Simulation summary

Q: What does PBEsol give for CuCs4Br3 in Cmmm, #65?
A: The ΔH_f is -1.3 eV atom⁻¹.

Q: What does PBEsol give for Al2S2Te in I4_1md, #109?
A: The long-wavelength index of refraction (isotropic average) is 2.440 and the optical anisotropy Δn (n_e − n_o) is -0.060.

Task: estimate the PBEsol result for SnPb3S4 in R-3m, #166 (+2.4% biaxial (0001) strain at constant perpendicular cell length) (remark: without LO-TO splitting).
Answer: ω_max(Γ) 220 1/cm

Task: estimate the r2SCAN result for Sn2ZnLaSi in I4mm, #107.
Answer: volumetric mass density 6.484 g/cm3, average nearest-neighbour interatomic distance 2.760 Å, a-axis length 5.026 Å, cell parameter along the c axis 9.524 Å and mean distance between the tin site and the 4 closest atoms 2.775 Å

Q: What does PBE0 give for ZGP in I-42d, #122 (in the ZnGeAs2 lattice)?
A: The calculated E_g is 2.0 eV.
Experiment gives unstrained ZnGeP2 (I-42d) a band gap of 2.1 eV (single crystal, 300 K).

Q: What does TM give for AlGaPSb in Pmm2, #25?
A: The volume per atom is 24 Å3/atom.

Task: estimate the r2SCAN result for ordered CdSe0.5Te0.5 in P3m1, #156.
Answer: ΔH_f -0.6 eV atom⁻¹

Task: estimate the r²SCAN+rVV10 result for Sn2Zn2S2TeSe in Pm.
Answer: volume per atom 26 Å3/atom